Computed values

At the r²SCAN level, HfRh₄Ga₃ (space group #123) shows a nearest-neighbour Rh–Ga distance of 2.60 angstrom and a nearest-neighbour Hf–Rh distance of 2.72 angstrom. At the r²SCAN level, LaTbOs₂P₂O₂ (space group #99) shows a nearest-neighbour Tb–O distance of 2.27 angstrom, a nearest-neighbour Os–P distance of 2.33 angstrom and a nearest-neighbour La–O distance of 2.37 angstrom. According to r²SCAN, YRhIrSi₂ (space group #119) has a nearest-neighbour Ir–Si distance of 2.39 angstrom, a nearest-neighbour Rh–Si distance of 2.39 angstrom and a nearest-neighbour Y–Si distance of 3.11 angstrom. At the r²SCAN level, CaSc₂Zn₉ (space group #166) shows a first-neighbor distance r(Zn–Zn) of 2.57 angstrom, a nearest-neighbour Sc–Zn distance of 2.97 angstrom and a nearest-neighbour Ca–Zn distance of 3.05 angstrom. At the r²SCAN level, TmFe₄B (space group #191) shows a nearest-neighbour Fe–B distance of 2.10 angstrom, a first-neighbor distance r(Fe–Fe) of 2.47 angstrom, a nearest-neighbour Tm–B distance of 2.90 angstrom and a nearest-neighbour Tm–Fe distance of 2.90 angstrom. According to r2SCAN+rVV10, C₁₆H₁₄F₃NO₃ (space group #2) has a nearest-neighbour C–H distance of 1.08 angstrom, a nearest-neighbour C–F distance of 1.33 angstrom, a nearest-neighbour C–O distance of 1.34 angstrom, a first-neighbor distance r(C–C) of 1.36 angstrom and a nearest-neighbour O–N distance of 1.43 angstrom. According to r²SCAN, Zr2CuN (space group Cmcm) has a nearest-neighbour Zr–N distance of 2.25 angstrom and a first-neighbor distance r(Cu–Cu) of 2.59 angstrom. At the r²SCAN level, LaYCu4 (space group Immm) shows a first-neighbor distance r(Cu–Cu) of 2.45 angstrom, a nearest-neighbour Y–Cu distance of 3.04 angstrom and a nearest-neighbour La–Cu distance of 3.05 angstrom. According to r²SCAN, TbYSi₂O₇ (space group #5) has a nearest-neighbour Si–O distance of 1.62 angstrom, a nearest-neighbour Y–O distance of 2.25 angstrom and a nearest-neighbour Tb–O distance of 2.26 angstrom. According to r2SCAN+rVV10, Tl3TbTm2Se6 (space group C2/m) has a nearest-neighbour Tm–Se distance of 2.82 angstrom, a nearest-neighbour Tb–Se distance of 2.86 angstrom and a nearest-neighbour Tl–Se distance of 3.27 angstrom. At the r2SCAN+rVV10 level, RbLiBeI4 (space group P21/m) shows a nearest-neighbour Be–I distance of 2.40 angstrom, a nearest-neighbour Li–I distance of 2.76 angstrom and a nearest-neighbour Rb–I distance of 3.67 angstrom. According to r²SCAN, Y₂MnIr₄Ge₃ (space group #115) has a nearest-neighbour Ir–Ge distance of 2.42 angstrom, a nearest-neighbour Mn–Ir distance of 2.49 angstrom and a nearest-neighbour Y–Ge distance of 3.15 angstrom.